Computed values

| compound | symmetry | functional | N(EF) including spin-orbit coupling [per eV per atom] |
|---|---|---|---|
| cubic Am1 O6 Sr2 V1 | Fm-3m | DFT (r2SCAN) | 0.26 |